Calculated properties

[r²SCAN] amorphous phase of In-Ga-Zn-O with 1:4:1 cation stoichiometry, Ga atom (neighbours O at 1.86, 1.87, 1.95 and 2.17 Å; H at 1.75 Å; nearest metal Ga at 2.93 Å; 1.75 Å from the defect) at an O vacancy holding one H (charge +1; as H on metal; the missing O was bonded to 1 In, 1 Ga and 1 Zn; nearest metals Ga at 1.9 Å, In at 2.2 Å, Zn at 2.2 Å, Ga at 3.4 Å and Ga at 3.6 Å) (remark: such values missed their lab check; a learned potential made the glass): nuclear quadrupole coupling constant C_Q of ⁷¹Ga = 22.2 MHz, EFG asymmetry parameter η = 0.78
[PBEsol on r2SCAN geometries] ZrC (Fm3̄m), Si diffusion via vacancies, Zr-site substitutional–vacancy pair, vacancy also on the Zr site (remark: the same calculation in r2SCAN missed its lab check; a lower path may be missing): activation energy for diffusion with a frozen-in vacancy concentration = 1.89 eV
[rev-vdW-DF2] bare Rh(111), band of the C-H stretch of CH3 bonded to C (mixed with the C-H stretch of CH2 bonded to C and two Rh; the higher in wavenumber of 2 such; one mode per cell) at the reacting site before the step Et* + H* → C2H6 (earlier: C2H6 dissociates at a bond to H), 1.0 nm² cell (remark: such values missed their lab check in r2SCAN+rVV10): harmonic wavenumber = 2919 cm-1
[HSE06 on r2SCAN geometries] ZnTe (F4̄3m), interstitial H at the perfect screw dislocation, 1/2⟨110⟩ Burgers vector, ⟨110⟩ line direction, most stable core configuration found, defect spacing 17.3 Å along the line (remark: the same calculation in r2SCAN missed its lab check in Si): defect–dislocation interaction energy at EF = Eg/2 above the VBM, attraction counted as positive, charge -1 at the core and +1 in bulk = 1.45 eV, defect–dislocation binding energy for q = +1, positive for attraction = 0.92 eV, defect–dislocation binding energy for q = -1, positive for attraction = 1.50 eV
[r²SCAN] tetragonal BaTiO3 (P4mm), Pt on Ba's site (remark: the perfect host is probably unstable at 0 K): shortest Pt–O bond length, q = 0 = 2.03 Å, Pt off-site displacement, q = 0 = 1.57 Å
[HSE06] ordered Hf₀.₅Zr₀.₅O₂ (Cmmm), Cr on the Zr site, chemical potentials referenced to the elemental phases (remark: a hybrid suits this metal reservoir poorly; not checked against measurements): formation energy in the -2 charge state with the Fermi level at the valence band maximum = 11.79 eV
[r2SCAN ΔSCF on r2SCAN+rVV10 geometries] amorphous Al₂O₃ with 7.2 F atoms/nm², O atom (bonded to C and Al, and to Al of the surface) of intact adsorbed AlMe2(OiPr), coverage 0.90 × 10¹⁴ cm⁻² (remark: its lab check passed, but had no case like this; one small patch, and a learned potential made the glass; the surface is metastable, as it has a lower form; a bond of the surface opens): O 1s BE (vs. E_vac of the adsorbate-free surface, one-point calibration to experiment) = 538.42 eV, XPS chemical shift of O 1s from the substrate component = 0.70 eV, initial-state O 1s chemical shift referenced to the substrate signal = 0.37 eV, core-hole screening contribution to the O 1s BE shift relative to the substrate signal = 0.33 eV
[RPBE//rev-vdW-DF2] reaction Co(iPr-amd)2(g) + CH3CH(CH3)OH(g) → Co(s) + 2 HiPr-amd(g) + CH3C(CH3)O(g), HiPr-amd: N,N'-diisopropylacetamidine, iPr-amd: N,N'-diisopropylacetamidinate (remark: this method missed its lab check, putting depositions too far uphill): ΔEel for the reaction = -1.35 eV, thermodynamic driving force as ΔG of reaction at 200 °C, each gas at 1 bar = -2.44 eV, thermodynamic driving force as ΔG of reaction at 300 °C, each gas at 1 bar = -2.65 eV, thermodynamic driving force as ΔG of reaction at 400 °C, each gas at 1 bar = -2.86 eV
[LDA] Ruddlesden-Popper Sr5Ti4O13 with 1 Pb for Sr in 2 formula units, stress-free, space group P1, the ideal Ruddlesden-Popper cell's axes a ≤ b, single domain at 0 K and fixed strain (remark: the same calculation in r2SCAN+rVV10 missed its lab check; functionals disagree over twofold along one direction; the cell is polar, so this may be a frozen ferroelectric's response): avg. static dielectric constant κ = 193, static relative permittivity along the a axis = 293, static dielectric constant along b = 222, static permittivity εc = 64.2
[r2SCAN ΔSCF on r2SCAN+rVV10 geometries] bare, unpassivated (100) MgO, N atom (bonded to 2 C and Si, and to Mg of the surface) of intact adsorbed SiH3(NMe2), coverage 0.71 × 10¹⁴ cm⁻² (remark: not checked against measurements): core-level N 1s binding-energy shift (relative to N bonded to 2 C and Si in gaseous SiH3(NMe2)) = -1.30 eV, initial-state part of the N 1s shift (relative to N bonded to 2 C and Si in gaseous SiH3(NMe2)) = -0.02 eV, final-state (screening) part of the N 1s shift (relative to N bonded to 2 C and Si in gaseous SiH3(NMe2)) = -1.28 eV
[HSE06 on r2SCAN+rVV10 geometries] MoSSe/MoSSe bilayer (AbA BcB, bottom layer S-Mo-Se, top layer Se-Mo-S, both read upward), biaxial strain ε = -2%, site order: bottom to top, uppercase = anion (remark: not checked against measurements): energy separation of the two uppermost valence bands at the K point = 34 meV, ΔV (electrostatic potential averaged over atomic sites, top layer − bottom layer) = -26.2 mV
[LAK ΔSCF on r2SCAN geometries] amorphous Ga-Zn-O with Ga:Zn = 5:1, Ga atom (with a share of the trapped electrons; neighbours O at 1.90, 1.91 and 1.97 Å; nearest metal Zn at 2.46 Å; 2.39 Å from the defect) at interstitial H (charge -1; as a hydroxyl; nearest metals Ga at 2.4 Å, Ga at 2.5 Å, Zn at 2.8 Å, Ga at 2.9 Å and Ga at 3.0 Å) (remark: not checked against measurements; a learned potential made the glass; metals trap two of the electrons; includes a lasting rearrangement of the glass; without the cell's charged background, about 0.2 eV higher per unit of positive charge): Ga 2p chemical shift in binding energy, referenced to the average of all Ga sites in the defect-free film = -0.78 eV
[r²SCAN] O vacancy near the interface of HfO2/SiO2 on Si(001) (model 2), 1.0 Å into the amorphous SiO2 from interface 3, the second interface of SiO2 with HfO2, at a site bonded to 2 Si, Fermi level at the VBM of Si, against O2 molecules (remark: one site in one model; not converged with the cell's size; not checked against measurements): formation energy (q = +2) = 6.75 eV
[G0W0@ωB97X-D3(BJ)//ωB97X-D3(BJ)] gaseous LaH(OiPr)2, name: hydridodiisopropoxolanthanum (remark: not checked against measurements): binding energy of the occupied level numbered 13 from the HOMO, degenerate sets counted once = 25.0 eV, binding energy of the occupied level numbered 14 from the HOMO, degenerate sets counted once = 25.4 eV, binding energy of the occupied level numbered 15 from the HOMO, degenerate sets counted once = 25.5 eV, binding energy of the occupied level numbered 16 from the HOMO, degenerate sets counted once = 29.7 eV
[rev-vdW-DF2] RuCp2 adsorbed on Ru(0001) precovered with 7.5 CO per nm², slab cell with a surface area of 1.59 nm²: total net Bader charge summed over the adsorbate atoms = 0.35 e, ΔWF on adsorption = -1.26 eV, maximum harmonic vibrational wavenumber of the adsorbate = 3172 cm-1
[rev-vdW-DF2] atomic phosphorus occupying a subsurface interstice of silicon/titanium-terminated Ti₅Si₃(0001), P in its lowest-energy position at 2.15–4.3 Å depth, 2.1 atoms nm⁻² (remark: this method missed its lab check on pure metals): absorption energy of P relative to PH₃(g) − 3/2 H₂(g) (negative = exothermic) = -2.65 eV, ΔE vs. P(ads) = -0.60 eV